First-principles data

## AuIrRhZn3Zr3 in No. 143, iron on the iridium site (Fe_Ir), 1-in-6 replacement
DFT-HSE06 results
density of states N(E) averaged over approximately EF ± 0.4 eV: 0.514 states/eV per atom

## Co2PtNi2, (10-11) film, about 9 Å thick (on the ordered crystal's own axes), with Mn for the outermost Co
PBEsol+SOC results
net magnetization: 1.2 μ_B/atom

## Au2PdSn in No. 119, (100) facet, film thickness 8.2 Å
DFT-r2SCAN results
remark: doubtful
density of states N(E) averaged over approximately EF ± 0.2 eV: 0.446 states/eV per atom

## RhRu4 in No. 164, (10-11) facet, film thickness 9.3 Å
WC results
density of states N(E) averaged over approximately EF ± 0.2 eV: 1.295 states/eV per atom

## Br4Cs2I2Sn in No. 139, (100) facet, film thickness 4.0 Å
GAM results
remark: doubtful: it includes the strain energy of another functional's geometry
specific surface energy: 0.1 J m-2

## HfTiSSe3 in Pm, sheet, 1 layer
r2SCAN+D3(BJ) results
electron affinity (EA): 5.5 eV

## Au4Si in No. 20, tin on the silicon site (Sn_Si), 1-in-6 replacement
DFT-PBEsol results
density of states N(E) averaged over approximately EF ± 0.4 eV: 0.178 states/eV per atom

## vesignieite (BaCu3H2O10V2) in No. 12, neutral vanadium-on-copper antisite defect (2-fold site), 36-atom host supercell, chemical potentials taken from the elemental phases
DFT-r2SCAN results
remark: not the ground state
formation energy: -4.2 eV

## HfRb4Te4 in No. 121, (110) facet, film thickness 15.7 Å
DFT-PBEsol results
calculated direct band gap: 2.265 eV

## Pd3Pt3AlIn in C2/m
DFT (LDA) results
density of states N(E) averaged over approximately EF ± 0.4 eV: 0.746 states/eV per atom

## scandium iodide (ScI3) in No. 148, isolated sheet, 4L
HSE06+D3 results
calculated direct band gap: 3.419 eV

## Al3Mg2Rh in No. 166
DFT-PBEsol results
density of states N(E) averaged over approximately EF ± 0.4 eV: 0.346 states/eV per atom
G_Hill: 61.44 GPa
Young's modulus (Voigt–Reuss–Hill average): 152.3 GPa
C11: 163.9 GPa
C12: 54.97 GPa
C13: 55.70 GPa

## InPdTiZr in No. 99, neutral zirconium-on-indium antisite defect (Zr_In), simulation box of 32 atoms
DFT-PBEsol results
density of states N(E) averaged over approximately EF ± 0.4 eV: 1.050 states/eV per atom

## CdHgS3Zn in No. 4, silver on the mercury site (Ag_Hg), 1-in-6 replacement
r2SCAN+SOC results
remark: doubtful: it includes the strain energy of another functional's geometry
energy of substitution: 1.0 eV

## silver tetraiodomercurate (Ag2HgI4) in No. 121, (101) facet, film thickness 11.3 Å
DFT-PBEsol results
ionisation energy: 5.8 eV

## Be3Cd2Se3Te3Zn in No. 157
DFT (LDA) results
remark: doubtful: it includes the strain energy of another functional's geometry
E_form: -0.5 eV/atom